{"formula": "copper dialuminide", "sg": "#140", "case": "freestanding 1.87 nm thick membrane with (101) surface orientation, made, slab of 30 atomic planes cleaved to leave Al 0.34 Å above the underlying Cu plane on each face, conduction along [1-1-1] at 300 K", "xc": "RPBE on rescaled r2SCAN geometries", "remark": "not checked against measurements", "width-normalised ballistic conductance for a chemical potential shift of -0.2 eV [G₀/nm]": 14.2, "width-normalised ballistic conductance for a chemical potential shift of -0.1 eV [G₀/nm]": 14.9, "width-normalised ballistic conductance for a chemical potential shift of +0.1 eV [G₀/nm]": 14.4, "width-normalised ballistic conductance for a chemical potential shift of +0.2 eV [G₀/nm]": 14.1}
{"formula": "cobalt monosilicide", "sg": "#198", "case": "freestanding 0.62 nm thick membrane with (110) surface orientation, made, 12-atomic-layer slab, Si-terminated on both sides, each cut 0.58 Å above the next Co/Si layer, transport along [001] at 300 K", "xc": "PBEsol on rescaled r2SCAN geometries", "remark": "not checked against measurements; functionals differ widely on its moments", "ballistic electrical conductance per unit transverse length [G₀/nm]": 3.85, "ballistic Landauer conductance per cross-sectional area G/A [×10¹⁵ S/m²]": 0.481, "Sharvin conductance per unit area relative to the bulk value": 6.36, "(σ/τ)/(σ/τ)_bulk at equal constant τ": 6.60, "percentage of ballistic conductance carried by majority-spin electrons [%]": 55}
{"formula": "iridium", "sg": "#225", "case": "freestanding 0.77 nm thick membrane with (100) surface orientation, made, 4 monolayers, 300 K, transport along [001]", "xc": "r2SCAN", "remark": "not checked against measurements", "width-normalised ballistic conductance for a chemical potential shift of -0.2 eV [G₀/nm]": 20.1, "width-normalised ballistic conductance for a chemical potential shift of -0.1 eV [G₀/nm]": 22.1, "width-normalised ballistic conductance for a chemical potential shift of +0.1 eV [G₀/nm]": 21.3, "width-normalised ballistic conductance for a chemical potential shift of +0.2 eV [G₀/nm]": 18.8}
{"formula": "IrAl", "sg": "#221", "case": "freestanding 1.48 nm thick membrane with (110) surface orientation, made, 7 monolayers, 300 K, transport along [001]", "xc": "r2SCAN", "remark": "not checked against measurements", "ballistic electrical conductance per unit transverse length [G₀/nm]": 11.3, "ballistic Landauer conductance per cross-sectional area G/A [×10¹⁵ S/m²]": 0.589, "Sharvin conductance per unit area relative to the bulk value": 1.83, "(σ/τ)/(σ/τ)_bulk at equal constant τ": 1.67}